Simulation summary

Within RPBE ΔSCF on r²SCAN+rVV10 geometries, a surface W atom (bonded to 10 W, and to S of the adsorbate; 0.1 Å above the adsorbate-free surface's top heavy atom; one of 2 alike) beside intact adsorbed HexSH on clean (110) surface of tungsten (coverage 0.88 per nm²) (remark: its lab check passed, but had no case like this; at best metastable, as a reacted form is lower) is found to have a core-level W 4f7/2 binding energy (from the Fermi level, calibrated to one measured line) of 31.20 eV and a core-level W 4f7/2 binding-energy shift (relative to the substrate's own line) of -0.19 eV. Within RPBE ΔSCF on r²SCAN+rVV10 geometries, a W atom (in F3W; bonded to 3 F, and to 2 Mo of the surface) of the adsorbed product of the step WF4* → WF3* + F* (earlier: WF6 dissociates at its bond to F, then the fragment gives F to the face) on clean (110) surface of molybdenum (coverage 0.89 per nm²) (remark: its lab check passed, but had no case like this; its calibration, in a metal, may not carry over; the product may have lower forms; less sure for a transition metal in a compound) is found to have a core-level W 4f7/2 binding energy (from the Fermi level, calibrated to one measured line) of 31.93 eV. A W atom (in F5W; bonded to 5 F, and to N of the surface) of the adsorbed product of the step N-H* + WF6 → N-WF5* + HF on AlN (10-10) face with all top aluminum sites singly occupied by NH2 and all top nitrogen sites singly occupied by hydrogen (coverage 1.08 per nm²) was studied in PBEsol ΔSCF on r²SCAN+rVV10 geometries (remark: its lab check passed, but had no case like this; its calibration, in a metal, may not carry over; the product may have lower forms; less sure, as electrons probably drifted into a level that the hole pulls down; functionals disagree widely; less sure for a transition metal in a compound), where its core-level W 4f7/2 binding energy (from the vacuum level of the adsorbate-free surface, calibrated to one measured line) equals 38.93 eV. A W atom (bonded to 6 F, and to O of the surface) of intact adsorbed WF6 on amorphous InGaZnO4 surface with OH at an areal density of 6.9 nm⁻² (coverage 0.86 per nm²) was studied in r²SCAN ΔSCF on r²SCAN+rVV10 geometries (remark: its lab check passed, but had no case like this; one small patch, and a learned potential made the glass; the surface is metastable, as it has a lower form; its calibration, in a metal, may not carry over; a bond of the surface opens; less sure, as electrons probably drifted into a level that the hole pulls down; functionals disagree widely; less sure for a transition metal in a compound), where its core-level W 4f7/2 binding energy (from the vacuum level of the adsorbate-free surface, calibrated to one measured line) equals 41.61 eV.